| compound | symmetry | case | method | remark | result |
|---|---|---|---|---|---|
| C2N2Ti3V | R3m | - | GFN1-xTB (tight binding) | - | C44 119.9 GPa; Poisson's ratio (Voigt–Reuss–Hill average) 0.288 |
| O5Ta2 | Cmmm | N_O defect (site 3 of 3), 10% N doping | LDA | - | lattice constant a 3.787 Å; cell length b 13.05 Å; unit cell dimension c 3.844 Å; average nearest-neighbor distance at the 2-coordinate dopant site 1.916 Å; volume change per atom 1.154 % |
| (11-20) Al2As2GaSb surface | P3m1 | 6.2-Å-thick slab | HSE06 | - | ionization potential 5.51 eV |
| Ba3O7Ti2 | Fmm2 | N_O defect (site 3 of 3), substituted fraction x = 1/14 | PBEsol | - | total spin moment per cell 1 μ_B; largest local spin magnetic moment μ_spin 0.606 μ_B |
| LaY | P3m1 | (11-20) surface, 3.7 Å film | vdW-DF2 | doubtful: it includes the strain energy of another functional's geometry | surface energy per unit area 0.99 J m-2 |
| Bi2O2Se | I4/mmm | - | r²SCAN+D4 | - | calculated energy gap 0.89 eV |
| SSb6Te8 | C2/m | 2D slab, 2 monolayers | PET-OMat-S+D3(BJ) (machine-learned potential) | - | cleaving energy 0.39 J m-2 |
| Al5As3PSb | Imm2 | - | HSE06 | - | calculated energy gap 1.79 eV |
| BrIS2Sb2 | - | Se_I defect in a sheet, 16.7% Se doping | PBEsol | - | calculated maximum gap around the Fermi energy 1.551 eV; calculated energy separation between the highest filled and lowest empty states 0.093 eV |
| LiMgFe4O8 | F-43m | - | HSE06 | not the ground state; doubtful: the run may have ended in a false, metastable or unconverged electronic or spin state | calculated energy gap 0.00 eV |
| O2V(R) | - | (0 0 1)-oriented surface, 4.3-Å-thick slab | PBE | - | surface energy per unit area 1.46 J m-2 |
| As3Cs8I4Mg4Sb | P1 | - | AM05 | doubtful | hole effective mass m_h* harmonically averaged over directions 1.587 m₀ |